Simulation summary

Crystal  Symmetry  System  Functional  Remark  Result
InGaZnO4 in a low-density amorphous state at 4.75 g/cm³  -  O atom (neighbours Ga at 1.80 Å (which has 4 O), In at 2.17 Å (5 O), In at 2.29 Å (5 O)), defect-free, quenched sample 6  HSE06 ΔSCF on r2SCAN geometries  not checked against measurements; a learned potential made the glass  EB(O 1s) − ⟨EB(O 1s, defect-free film)⟩ -0.35 eV
amorphous In2O3  -  O atom (of a hydroxyl; neighbours In at 2.09 Å (which has 5 O), In at 2.40 Å (4 O), In at 2.49 Å (6 O); H at 0.982 Å; 0.98 Å from the defect) at interstitial H (charge -1; as a hydroxyl; nearest metals In at 2.7 Å, In at 2.8 Å, In at 2.9 Å, In at 3.0 Å and In at 3.1 Å)  r2SCAN ΔSCF  a learned potential made the glass; it may ionize in a larger cell; metals trap two of the electrons, and in HSE06 such forms are almost never as stable as charge +1; without the cell's charged background, about 0.2 eV higher per unit of positive charge  EB(O 1s) − ⟨EB(O 1s, defect-free film)⟩ 0.94 eV
HfO2/SiO2/Si(001) stack with La doping in the dielectric  -  O atom (bonded to 2 Si at 1.61 to 1.69 Å with an angle of 134°; 3.5 Å from the defect's centre; 0.9 Å into the amorphous SiO2 from the Si/SiO2 interface at the channel's lower face) at a Si dangling bond (backed by three Si) (charge -1; 0.4 Å into the Si from the Si/SiO2 interface at the channel's lower face) in a stack  PBEsol ΔSCF on HSE06 geometries  atoms' shifts narrowly missed their lab check; one small model of the interface  change in the same atom's O 1s binding energy on introducing the defect -0.41 eV; O 1s binding-energy shift excluding final-state screening, vs. the same atom with no defect -0.38 eV; final-state contribution to the O 1s core-level shift relative to the same atom without the defect -0.03 eV
am-SiO2 with a surface OH concentration of 4.1 per nm²  -  O atom (in CH3O3S; bonded to S; one of 2 alike) of the adsorbed product of the step OH* + MeSO3H → O3SMe* + H2O, coverage 0.69 per nm²  r2SCAN ΔSCF on r2SCAN+rVV10 geometries  not checked against measurements; one small patch, and a learned potential made the glass; the surface is metastable, as it has a lower form; the product may have lower forms  ΔBE(O 1s) relative to gas-phase MeSO3H (O bonded to S) -0.17 eV; initial-state part of the O 1s shift (relative to O bonded to S in gaseous MeSO3H) 0.81 eV; final-state (screening) part of the O 1s shift (relative to O bonded to S in gaseous MeSO3H) -0.98 eV
amorphous Ga-Zn oxide (Ga:Zn = 1:2)  -  O atom (neighbours Ga at 1.95 Å (which has 4 O), Zn at 1.99 Å (4 O), Zn at 2.14 Å (4 O), Zn at 2.15 Å (3 O); 2.77 Å from the defect) at an O vacancy holding one H (charge -1; as H on metal; the missing O was bonded to 2 Ga and 2 Zn; nearest metals Ga at 1.8 Å, Zn at 2.6 Å, Zn at 2.8 Å, Zn at 3.3 Å and Zn at 3.4 Å)  HSE06 ΔSCF on r2SCAN geometries  not checked against measurements; a learned potential made the glass; metals trap two of the electrons, and in HSE06 such forms are almost never as stable as charge +1; includes a lasting rearrangement of the glass; without the cell's charged background, about 0.2 eV higher per unit of positive charge  EB(O 1s) − ⟨EB(O 1s, defect-free film)⟩ -0.19 eV
β-Ga2O3  C2/m  Si on Ga's site next to a vacancy of Ga, charge -2, on the Ga site with 4 O at 1.84 to 1.87 Å, atom: O with 3 Ga at 1.89 to 1.94 Å, 2.0 Å from the defect  PBEsol ΔSCF on r2SCAN geometries  such values missed their lab check  O 1s core-level shift relative to the same site in the perfect crystal -1.86 eV; O 1s XPS chemical shift vs. the mean of all oxygen sites in the defect-free crystal -1.75 eV
α-aluminium oxide  -  O–Ga defect pair (O_i–Ga_Al), charge -2, atom: O with 4 Al at 1.87 to 1.92 Å and 4 O at 2.14 to 2.43 Å, part of the defect  HSE06 ΔSCF on r2SCAN geometries  such values missed their lab check  O 1s core-level shift relative to the perfect crystal -2.09 eV
amorphous In-Ga-Zn oxide (In:Ga:Zn = 2:2:1)  -  O atom (of a hydroxyl; neighbours Zn at 2.02 Å (which has 4 O), In at 2.12 Å (5 O); H at 0.978 Å; 0.98 Å from the defect) at interstitial H (charge +1; as a hydroxyl; nearest metals Zn at 2.4 Å, In at 2.4 Å, Zn at 2.6 Å, Ga at 2.7 Å and Zn at 2.9 Å)  r2SCAN ΔSCF  a learned potential made the glass; without the cell's charged background, about 0.2 eV higher per unit of positive charge  EB(O 1s) − ⟨EB(O 1s, defect-free film)⟩ 1.35 eV
metal-insulator-metal stack (amorphous HfO2, TiN(001) electrodes, O excess of 5.2 atoms/nm²)  -  O atom (bonded to 1 Ti at 1.80 Å and 2 Hf at 2.08 to 2.21 Å; bonded to the added Ti; 3.9 Å into the amorphous HfO2 from the electrode's outer plane) at Ti on Hf's site (2.6 Å into the amorphous HfO2 from the electrode's outer plane) in a stack  r2SCAN ΔSCF  atoms' shifts narrowly missed their lab check; one small model of the interface; the stack has a lower, rebuilt form; the shift's zero is unsure by a few tenths of an eV  O 1s binding energy minus its average over sites 3 to 5.5 Å from the metal in amorphous HfO2 without the defect -0.37 eV
amorphous In-Ga-O with In:Ga = 1:2  -  O atom (neighbours Ga at 1.86 Å (which has 4 O), Ga at 1.96 Å (5 O), Ga at 2.17 Å (5 O), In at 2.28 Å (7 O)), defect-free, quenched sample 1  HSE06 ΔSCF on r2SCAN geometries  not checked against measurements; a learned potential made the glass  EB(O 1s) − ⟨EB(O 1s, defect-free film)⟩ 0.13 eV
amorphous Ga-Zn-O with Ga:Zn = 1:1  -  O atom (neighbours Ga at 1.83 Å (which has 4 O), Ga at 1.85 Å (4 O), Zn at 1.99 Å (4 O); 2.5 Å from the defect) at interstitial H (charge -1; as H on metal; nearest metals Zn at 1.6 Å, Zn at 1.9 Å, Ga at 2.2 Å, Ga at 3.0 Å and Ga at 3.1 Å)  r2SCAN ΔSCF  not checked against measurements; a learned potential made the glass; usually not the lowest form at this charge; without the cell's charged background, about 0.2 eV higher per unit of positive charge  EB(O 1s) − ⟨EB(O 1s, defect-free film)⟩ -0.06 eV
In-Ga-Zn oxide (amorphous, 2:1:3 metal atomic ratio)  -  O atom (of a hydroxyl; neighbours Zn at 1.89 Å (which has 4 O), Zn at 2.04 Å (5 O), In at 2.30 Å (6 O); H at 0.970 Å; 0.97 Å from the defect) at interstitial H (charge +1; as a hydroxyl; nearest metals Zn at 2.3 Å, Zn at 2.4 Å, Ga at 2.5 Å, In at 2.9 Å and In at 2.9 Å)  r2SCAN ΔSCF  a learned potential made the glass; without the cell's charged background, about 0.2 eV higher per unit of positive charge  EB(O 1s) − ⟨EB(O 1s, defect-free film)⟩ 1.53 eV
SiO2 on Si(001)  -  O atom (bonded to 2 Si at 1.63 to 1.65 Å with an angle of 136°; 2.8 Å from the defect's centre; 1.9 Å into the amorphous SiO2 from the interface) at a Si dangling bond (backed by three O) with added SH (charge 0; 3.3 Å into the amorphous SiO2 from the interface) in a stack  PBEsol ΔSCF on HSE06 geometries  atoms' shifts narrowly missed their lab check; one small model of the interface  O 1s core-level shift with respect to the mean binding energy in the interior of a-SiO2 without the defect -0.48 eV; initial-state O 1s CLS vs. the mean line of the defect-free a-SiO2 interior 0.22 eV; ΔBE(O 1s), final-state component, w.r.t. avg. BE inside defect-free a-SiO2 -0.70 eV
SiO2 on the polar faces of GaN  -  O atom (bonded to 3 Si at 1.75 to 1.82 Å; 4.6 Å from the defect's centre; 4.4 Å into the amorphous SiO2 from the interface at the Ga face (0001) of GaN) at an O vacancy (charge +2; 3.6 Å into the amorphous SiO2 from the interface at the Ga face (0001) of GaN) in a stack  HSE06 ΔSCF  atoms' shifts narrowly missed their lab check; one small model of the interface; atoms move off their sites  O 1s core-level shift with respect to the mean binding energy in the interior of a-SiO2 without the defect 2.88 eV
bare (111)-oriented copper surface  -  O atom (bonded to H and C) of intact adsorbed tBuCOOH, coverage 1.14 per nm²  r2SCAN ΔSCF on r2SCAN+rVV10 geometries  not checked against measurements  core-level O 1s binding-energy shift (relative to O bonded to H and C in gaseous tBuCOOH, after adding the adsorbate-free surface's work function) -1.44 eV; initial-state part of the O 1s shift (relative to O bonded to H and C in gaseous tBuCOOH, after adding the adsorbate-free surface's work function) 1.27 eV; final-state (screening) part of the O 1s shift (relative to O bonded to H and C in gaseous tBuCOOH, after adding the adsorbate-free surface's work function) -2.71 eV
In-Ga-Zn oxide (amorphous, 4:1:1 metal atomic ratio)  -  O atom (neighbours Ga at 1.85 Å (which has 5 O), In at 2.05 Å (5 O), In at 2.05 Å (4 O)), defect-free, quenched sample 2  HSE06 ΔSCF on r2SCAN geometries  not checked against measurements; a learned potential made the glass  EB(O 1s) − ⟨EB(O 1s, defect-free film)⟩ 0.33 eV